First-principles data

Formula & Case & Theory & Remark & ¹⁷O quadrupole coupling constant (C_Q) [MHz] \\
\hline
InGaZnO4 (amorphous, low density, 5.24 g/cm³) & O atom (bonded to 2 Ga and 1 Zn at 1.84 to 2.04 Å), pristine structure from quench run 5 & r²SCAN with semicore states & such values missed their lab check; a learned potential made the glass; the sign means little, as η is near 1 & 5.57 \\